Computed values

a-Si$_3$N$_4$ (NH$_2$: 4.3 nm⁻², NH: 4.3 nm⁻²) after Mo(cht)(CO)$_3$(g) → Mo(cht)(CO)$_2$(ads) + CO(g), reaction Mo(cht)(CO)2* + H2 → Mo(cht)(CO)2(H2) (which leaves the surface), surface cell area 1.16 nm², p = 10 Pa by transition-state theory on r2SCAN+rVV10 (remark: not checked against measurements; a lower path may exist; its edge-sharing tetrahedra may be unusually reactive; one patch of a glass that a learned potential made; the slab has a lower form) → Arrhenius activation energy of the reaction from the adsorbed state (250 °C) 1.01 eV, log10 of the prefactor of the reaction from the adsorbed state in s⁻¹ (250 °C) 12.0, log10 of the rate constant of the reaction from the adsorbed state in s⁻¹ (250 °C) 2.3, log10 of the reverse rate constant in s⁻¹ (250 °C) 9.1, log10 of the reaction probability per collision (250 °C) -10.9
SiOCH model surface of methylated a-SiO$_2$ (2.8 Si-CH$_3$/nm², 1.4 OH/nm²), reaction O-H* + SiH2(NEt2)2 → O-SiH2(NEt2)* + HNEt2 (SiH2(NEt2)2 = bis(diethylamino)silane), surface cell area 1.45 nm², p = 10 Pa by transition-state theory on HSE06-D3(BJ)//r2SCAN+rVV10 (remark: r2SCAN+rVV10 missed its lab check on sticking probabilities; a higher saddle may lie on the way; one patch of a glass that a learned potential made; the slab may have a lower form) → Arrhenius activation energy of the reaction from the adsorbed state (250 °C) 0.51 eV, log10 of the rate constant of the reaction from the adsorbed state in s⁻¹ (250 °C) 7.2, log10 of the reverse rate constant in s⁻¹ (250 °C) 6.9, log10 of the reaction probability per collision (250 °C) -2.8
H-passivated Ge(100)-2×1 with each dimer atom bonded to one H, reaction Ge-H* + BCl3 → Ge-Cl* + BHCl2, surface cell area 1.28 nm², p = 10 Pa by transition-state theory on optB88-vdW//r2SCAN+rVV10 (remark: r2SCAN+rVV10 missed its lab check on sticking probabilities) → Arrhenius activation energy of the reaction from the adsorbed state (250 °C) 0.38 eV, log10 of the rate constant of the reaction from the adsorbed state in s⁻¹ (250 °C) 9.0, log10 of the reverse rate constant in s⁻¹ (250 °C) 8.3, log10 of the reaction probability per collision (250 °C) -4.4
clean Pt(111), reaction HfCl4 → HfCl3* + Cl* at a full inhibitor layer of trimethoxy(propyl)silane (bound by Si(nPr)(OMe)3 → SiC6H15O3* + ½ H2; 1.8 per nm²), surface cell area 1.67 nm², p = 10 Pa by transition-state theory on optB88-vdW//r2SCAN+rVV10 (remark: not checked against measurements; from a constrained structure, not a true saddle; the top may be a constrained point on the way into the layer; with estimated vibrations) → Arrhenius activation energy of the reaction from the adsorbed state (250 °C) 0.74 eV, log10 of the rate constant of the reaction from the adsorbed state in s⁻¹ (250 °C) 6.3, log10 of the reverse rate constant in s⁻¹ (250 °C) 9.8, log10 of the forward rate per site in s⁻¹, ignoring the reverse reaction (250 °C) 4.1
H-passivated Si(100)-2×1 with each dimer atom bonded to one H, reaction BuSH → SBu* + H* (by S-H scission, opening one of the surface's Si-Si bonds; BuSH = butanethiol), surface cell area 1.18 nm², p = 10 Pa by transition-state theory on optB88-vdW//r2SCAN+rVV10 (remark: r2SCAN+rVV10 missed its lab check on sticking probabilities) → Arrhenius activation energy of the reaction from the adsorbed state (250 °C) 1.31 eV, log10 of the rate constant of the reaction from the adsorbed state in s⁻¹ (250 °C) -0.4, log10 of the reverse rate constant in s⁻¹ (250 °C) -4.6, log10 of the reaction probability per collision (250 °C) -13.1
amorphous Ta$_2$O$_5$ surface with 4.7 OH groups per nm² after bis(ethylcyclopentadienyl)ruthenium reacts with O-H* to form O-Ru(EtCp)* and release ethylcyclopentadiene, reaction Ru(EtCp)* + H2 → RuH(EtCp)* + H* (with that H on an atom that held the fragment), surface cell area 1.27 nm², p = 10 Pa by transition-state theory on HSE06-D3(BJ)//r2SCAN+rVV10 (remark: not checked against measurements; one patch of a glass that a learned potential made; the adsorbed molecule has a nearly broken bond; the slab has a lower form) → Arrhenius activation energy of the reaction from the adsorbed state (250 °C) 1.23 eV, log10 of the rate constant of the reaction from the adsorbed state in s⁻¹ (250 °C) 1.1, log10 of the forward rate per site in s⁻¹, ignoring the reverse reaction (250 °C) -5.1
hydroxylated monoclinic ZrO2(-111), with 4.5 bridging OH per nm², reaction O-H* + Ru(EtCp)2 → O-Ru(EtCp)* + EtCpH (Ru(EtCp)2 = bis(ethylcyclopentadienyl)ruthenium) at a full inhibitor layer of trimethoxy(propyl)silane (bound by Si(nPr)(OMe)3 + H* → SiC5H13O2* + CH4O; 2.3 per nm²), less one molecule per cell,, 1.33 nm² cell, gas at 10 Pa by transition-state theory on optB88-vdW//r2SCAN+rVV10 (remark: not checked against measurements; with estimated vibrations) → Arrhenius activation energy of the reaction from the adsorbed state (250 °C) 2.88 eV, log10 of the rate constant of the reaction from the adsorbed state in s⁻¹ (250 °C) -15.3, log10 of the reverse rate constant in s⁻¹ (250 °C) 8.2, log10 of the reaction probability per collision (250 °C) -20.7
bare W(110), reaction Ru(EtCp)2 → C14H17Ru* + H* (by C-H scission; Ru(EtCp)2 = bis(ethylcyclopentadienyl)ruthenium) at a full inhibitor layer of butanal (bound by butanal → C4H7O* + ½ H2; 4.0 per nm²), less one molecule per cell,, 1.48 nm² cell, gas at 10 Pa by transition-state theory on optB88-vdW//r2SCAN+rVV10 (remark: not checked against measurements; with estimated vibrations) → Arrhenius activation energy of the reaction from the adsorbed state (250 °C) 0.54 eV, log10 of the rate constant of the reaction from the adsorbed state in s⁻¹ (250 °C) 7.4, log10 of the reverse rate constant in s⁻¹ (250 °C) 5.8, log10 of the reaction probability per collision (250 °C) -1.3
a-HfO$_2$ with a surface OH coverage of 6.7 per nm², reaction benzotriazole → C6H4N3* + H* (by N-H scission), surface cell area 1.19 nm², p = 10 Pa by transition-state theory on ωB97M-V//r2SCAN+rVV10 (remark: r2SCAN+rVV10 missed its lab check on sticking probabilities; one patch of a glass that a learned potential made) → Arrhenius activation energy of the reaction from the adsorbed state (250 °C) 0.09 eV, log10 of the rate constant of the reaction from the adsorbed state in s⁻¹ (250 °C) 11.9, log10 of the reverse rate constant in s⁻¹ (250 °C) 12.9, log10 of the forward rate per site in s⁻¹, ignoring the reverse reaction (250 °C) 4.3
a-TiO$_2$ with a surface OH coverage of 4.1 per nm², reaction [C4H9S]* + MoCl5 → Cl* + [C4H9S]MoCl4 at a full inhibitor layer of butanethiol (bound by BuSH + OH* → C4H9S* + H2O; 2.7 per nm²), surface cell area 1.46 nm², p = 10 Pa by transition-state theory on optB88-vdW//r2SCAN+rVV10 (remark: not checked against measurements; from a constrained structure, not a true saddle; one patch of a glass that a learned potential made; the products lie above the transition state; with estimated vibrations) → Arrhenius activation energy of the reaction from the adsorbed state (400 °C) 0.18 eV, log10 of the rate constant of the reaction from the adsorbed state in s⁻¹ (400 °C) 11.8, log10 of the reaction probability per collision (400 °C) 0.0
clean Co(0001), reaction [C2H5O]* + MoO2Cl2 → Cl* + [C2H5O]MoO2Cl* at a full inhibitor layer of ethanol (bound by EtOH → C2H5O* + ½ H2; 5.4 per nm²), less one molecule per cell,, surface cell area 1.47 nm², p = 10 Pa by transition-state theory on optB88-vdW//r2SCAN+rVV10 (remark: not checked against measurements; a lower path may exist; from a constrained structure, not a true saddle; the reference layer relaxed to a lower form; the top may be a constrained point on the way into the layer; with estimated vibrations) → Arrhenius activation energy of the reaction from the adsorbed state (400 °C) 1.66 eV, log10 of the rate constant of the reaction from the adsorbed state in s⁻¹ (400 °C) 1.2, log10 of the reverse rate constant in s⁻¹ (400 °C) -2.6, log10 of the reaction probability per collision (400 °C) -1.7
Cu$_2$O(100) with 5.6 bridging OH/nm² (model of native copper oxide), reaction OH* + Hacac → acac* + H2O (Hacac = acetylacetone (enol)), surface cell area 1.43 nm², p = 10 Pa by transition-state theory on rev-vdW-DF2//r2SCAN+rVV10 (remark: this method missed its lab check on sticking probabilities) → Arrhenius activation energy of the reaction from the adsorbed state (250 °C) 0.84 eV, log10 of the rate constant of the reaction from the adsorbed state in s⁻¹ (250 °C) 5.1, log10 of the reverse rate constant in s⁻¹ (250 °C) 10.1, log10 of the reaction probability per collision (250 °C) -6.4
bare TiN(100), reaction Ru(tmm)(CO)3 → Ru(tmm)(CO)2* + CO* (Ru(tmm)(CO)3 = tricarbonyl(trimethylenemethane)ruthenium) at a full inhibitor layer of pyrrole (bound by pyrrole → C4H4N* + ½ H2; 3.9 per nm²), 1.78 nm² cell, gas at 10 Pa by transition-state theory on r2SCAN+rVV10 (remark: not checked against measurements; from a constrained structure, not a true saddle; the inhibitors move aside, over an unknown barrier; with estimated vibrations) → Arrhenius activation energy of the reaction from the adsorbed state (250 °C) 2.02 eV, log10 of the prefactor of the reaction from the adsorbed state in s⁻¹ (250 °C) 13.1, log10 of the rate constant of the reaction from the adsorbed state in s⁻¹ (250 °C) -6.4, log10 of the reverse rate constant in s⁻¹ (250 °C) 7.3, log10 of the forward rate per site in s⁻¹, ignoring the reverse reaction (250 °C) -11.4
clean Cu(111), reaction SiMe2(nOct)(NMe2) → C12H28NSi* + H* (by C-H scission; SiMe2(nOct)(NMe2) = (dimethylamino)dimethyl(octyl)silane), surface cell area 1.48 nm², p = 10 Pa by transition-state theory on r2SCAN+rVV10 (remark: this method missed its lab check on sticking probabilities; crowded by its periodic images) → Arrhenius activation energy of the reaction from the adsorbed state (250 °C) 1.04 eV, log10 of the prefactor of the reaction from the adsorbed state in s⁻¹ (250 °C) 12.1, log10 of the rate constant of the reaction from the adsorbed state in s⁻¹ (250 °C) 2.1, log10 of the reverse rate constant in s⁻¹ (250 °C) 4.3, log10 of the reaction probability per collision (250 °C) -1.1
bare Mo(110), reaction ZnEt2 → C4H9Zn* + H* (by C-H scission; ZnEt2 = diethylzinc), 1.12 nm² cell, gas at 10 Pa by transition-state theory on rev-vdW-DF2//r2SCAN+rVV10 (remark: this method missed its lab check on sticking probabilities; with estimated vibrations) → Arrhenius activation energy of the reaction from the adsorbed state (250 °C) 0.16 eV, log10 of the rate constant of the reaction from the adsorbed state in s⁻¹ (250 °C) 11.8, log10 of the reaction probability per collision (250 °C) 0.0
amorphous Si$_2$N$_2$O (1.7 NH$_2$/nm², 3.4 OH/nm², 3.4 NH/nm²), reaction O-H* + SiMe3(NMe2) → O-SiMe3* + HNMe2 (SiMe3(NMe2) = (dimethylamino)trimethylsilane), surface cell area 1.18 nm², p = 10 Pa by transition-state theory on ωB97M-V//r2SCAN+rVV10 (remark: r2SCAN+rVV10 missed its lab check on sticking probabilities; its edge-sharing tetrahedra may be unusually reactive; one patch of a glass that a learned potential made; the slab has a lower form) → Arrhenius activation energy of the reaction from the adsorbed state (250 °C) 0.57 eV, log10 of the rate constant of the reaction from the adsorbed state in s⁻¹ (250 °C) 5.9, log10 of the reverse rate constant in s⁻¹ (250 °C) -0.3, log10 of the reaction probability per collision (250 °C) -5.2